DFT results

SrCaCoF6 in P-31c by r²SCAN+U -> Ca quadrupolar coupling constant CQ (absolute value) 2.54 MHz, highest NQR transition frequency for Ca 0.545 MHz, Co-site Vzz 9.65 ×10²¹ V/m², asymmetry parameter η of the Co EFG tensor 0.00, Co quadrupolar coupling constant CQ (absolute value) 98.0 MHz, highest NQR transition frequency for Co 21.0 MHz
AlZrSc2 in I4/mmm by r²SCAN -> Zr quadrupolar coupling constant CQ (absolute value) 1.94 MHz, highest NQR transition frequency for Zr 0.583 MHz, Al-site Vzz 1.48 ×10²¹ V/m², asymmetry parameter η of the Al EFG tensor 0.00, Al quadrupolar coupling constant CQ (absolute value) 5.24 MHz, highest NQR transition frequency for Al 1.57 MHz
Mn2LaPN in Cmcm by r²SCAN -> Mn quadrupolar coupling constant CQ (absolute value) 40.9 MHz, highest NQR transition frequency for Mn 12.3 MHz, P-site Vzz 2.56 ×10²¹ V/m², asymmetry parameter η of the P EFG tensor 0.16, N-site Vzz 0.57 ×10²¹ V/m², asymmetry parameter η of the N EFG tensor 0.96
ZnCu2F6 in Pnnm by r²SCAN+U -> Zn quadrupolar coupling constant CQ (absolute value) 12.5 MHz, highest NQR transition frequency for Zn 3.76 MHz
Ga2Cu2Hf in I4/mmm by r²SCAN -> Cu quadrupolar coupling constant CQ (absolute value) 1.74 MHz, highest NQR transition frequency for Cu 0.870 MHz, Ga-site Vzz 1.84 ×10²¹ V/m², asymmetry parameter η of the Ga EFG tensor 0.00, Ga quadrupolar coupling constant CQ (absolute value) 7.62 MHz, highest NQR transition frequency for Ga 3.81 MHz
Mn4B2S6O25 in P-3 by r²SCAN+U -> S quadrupolar coupling constant CQ (absolute value) 4.14 MHz, highest NQR transition frequency for S 2.17 MHz
La2SbO2 in I4/mmm by r²SCAN -> Sb quadrupolar coupling constant CQ (absolute value) 472 MHz, highest NQR transition frequency for Sb 142 MHz, O-site Vzz 0.67 ×10²¹ V/m², asymmetry parameter η of the O EFG tensor 0.00, O quadrupolar coupling constant CQ (absolute value) 0.416 MHz, highest NQR transition frequency for O 0.125 MHz
KGe2N3 in Cmc21 by r²SCAN -> Ge quadrupolar coupling constant CQ (absolute value) 36.5 MHz, highest NQR transition frequency for Ge 6.05 MHz
In2Au4CuSr in R-3m by r²SCAN -> Cu quadrupolar coupling constant CQ (absolute value) 6.47 MHz, highest NQR transition frequency for Cu 3.23 MHz, In-site Vzz 4.71 ×10²¹ V/m², asymmetry parameter η of the In EFG tensor 0.00, In quadrupolar coupling constant CQ (absolute value) 88.0 MHz, highest NQR transition frequency for In 14.7 MHz
C18H14ClNO3 in P21 by r²SCAN+rVV10 -> Cl quadrupolar coupling constant CQ (absolute value) 70.0 MHz, highest NQR transition frequency for Cl 35.1 MHz
Au3Sc3Sb4 in I-43d by r²SCAN -> Sb quadrupolar coupling constant CQ (absolute value) 257 MHz, highest NQR transition frequency for Sb 77.2 MHz
ZnCrO5P in C2/c by r²SCAN+U -> Cr quadrupolar coupling constant CQ (absolute value) 38.0 MHz, highest NQR transition frequency for Cr 19.1 MHz, P-site Vzz 1.65 ×10²¹ V/m², asymmetry parameter η of the P EFG tensor 0.22
GaZn3Ag4La2 in P-4m2 by r²SCAN -> Ga quadrupolar coupling constant CQ (absolute value) 18.1 MHz, highest NQR transition frequency for Ga 9.03 MHz
Bi3CuNd5 in P6_3/mcm by r²SCAN+rVV10 -> Bi quadrupolar coupling constant CQ (absolute value) 99.9 MHz, highest NQR transition frequency for Bi 15.2 MHz
SNAS (NbAl3Sr3Si2O14) by r²SCAN -> Al quadrupolar coupling constant CQ (absolute value) 7.83 MHz, highest NQR transition frequency for Al 2.35 MHz, Nb-site Vzz -4.79 ×10²¹ V/m², asymmetry parameter η of the Nb EFG tensor 0.00, Nb quadrupolar coupling constant CQ (absolute value) 37.1 MHz, highest NQR transition frequency for Nb 6.18 MHz
BaSbO2I in Cmcm by r²SCAN+rVV10 -> Sb quadrupolar coupling constant CQ (absolute value) 342 MHz, highest NQR transition frequency for Sb 101 MHz, O-site Vzz 6.62 ×10²¹ V/m², asymmetry parameter η of the O EFG tensor 0.67, O quadrupolar coupling constant CQ (absolute value) 4.10 MHz, highest NQR transition frequency for O 1.14 MHz